When one impact of a neutral 25 eV Ar atom on clean (0001)-oriented ruthenium surface (projectile launched perpendicular to the surface, aimed to miss one top-layer ruthenium atom by 1.49 Å and another by 1.54 Å, 0 K target, depths taken from the highest host atom, negative above it) is calculated with r2SCAN molecular dynamics (remark: one trajectory, not a mean), the instantaneous projectile kinetic energy (t = 1.2 fs) is 25.03 eV, the instantaneous projectile kinetic energy (t = 7.1 fs) is 24.96 eV, the instantaneous projectile kinetic energy (t = 13 fs) is 24.59 eV, the instantaneous projectile kinetic energy (t = 19 fs) is 23.14 eV, the instantaneous projectile kinetic energy (t = 25.4 fs) is 17.57 eV and the instantaneous projectile kinetic energy (t = 31.9 fs) is 7.26 eV.

We ran r2SCAN molecular dynamics on one impact of a neutral 50 eV Ne atom on clean (100) surface of silicon with buckled dimers in a p(2×2) arrangement (0° off-normal, 0 K slab, initial line of flight 1.79 Å from Si in the top layer and 0.84 Å from Si at z = 1.4 Å, depth z positive into the slab from the outermost host atom) (remark: one trajectory, not a mean) and found that its instantaneous projectile kinetic energy (t = 17.9 fs) is 32.39 eV, its instantaneous projectile kinetic energy (t = 19.4 fs) is 30.32 eV, its instantaneous projectile kinetic energy (t = 47.3 fs) is 15.64 eV, its instantaneous projectile kinetic energy (t = 101.3 fs) is 0.89 eV, its instantaneous projectile kinetic energy (t = 299.3 fs) is 0.25 eV and its instantaneous projectile kinetic energy (t = 542.3 fs) is 0.06 eV.

We ran r2SCAN molecular dynamics on one impact of a neutral 25 eV Ar atom on fluorinated monoclinic HfO2(-111), with 18.3 F per nm² (incident along the normal, on a line that passes 1.88 Å from F 1.8 Å above the top and 1.18 Å from F 1.2 Å above the top, slab at 0 K, at the moment of the greatest force on the projectile) (remark: the total energy wasn't well conserved; one trajectory, not a mean) and found that its E$_{kin}$ of the projectile is 15.34 eV.

We ran r2SCAN molecular dynamics on one impact of a neutral 50 eV Ar atom on bare α-SiO$_2$ (quartz) (0001), siloxane-closed (incident along the normal, aimed at a point 0.1 Å from the highest Si atom, on a line that passes 1.57 Å from O at the top and 1.51 Å from O 0.1 Å below the top, slab at 0 K, depths below the host's highest atom, negative above it) (remark: one trajectory, not a mean) and found that its instantaneous projectile kinetic energy (t = 0.8 fs) is 50.02 eV, its instantaneous projectile kinetic energy (t = 5 fs) is 49.85 eV, its instantaneous projectile kinetic energy (t = 9.2 fs) is 48.37 eV, its instantaneous projectile kinetic energy (t = 13.6 fs) is 40.76 eV, its instantaneous projectile kinetic energy (t = 18.9 fs) is 9.52 eV and its instantaneous projectile kinetic energy (t = 20.1 fs) is 4.12 eV.

We ran r2SCAN molecular dynamics on one impact of a neutral 25 eV Xe atom on clean (110)-oriented tungsten surface (0° off-normal, 0 K slab, initial line of flight 0.87 Å from W in the top layer and 0.84 Å from W at z = 2.1 Å, depth z positive into the slab from the outermost host atom) (remark: one trajectory, not a mean) and found that its instantaneous projectile kinetic energy (t = 1.3 fs) is 25.05 eV, its instantaneous projectile kinetic energy (t = 11.6 fs) is 25.06 eV, its instantaneous projectile kinetic energy (t = 22.3 fs) is 24.99 eV, its instantaneous projectile kinetic energy (t = 33 fs) is 24.45 eV, its instantaneous projectile kinetic energy (t = 44.1 fs) is 20.56 eV and its instantaneous projectile kinetic energy (t = 54.8 fs) is 8.27 eV.

We ran r2SCAN molecular dynamics on one impact of a neutral 5 eV H atom on free monolayer of h-BN (vertical incidence, aimed 0.1 Å from the highest B, line passing 0.10 Å from an B and 1.38 Å from an N, both at z = 0 (the top), slab 0 K, depth below the host's top atom, negative above) (remark: one trajectory, not a mean) and found that its instantaneous projectile kinetic energy (t = 12.7 fs) is 4.24 eV and its instantaneous projectile kinetic energy (t = 14.9 fs) is 4.31 eV.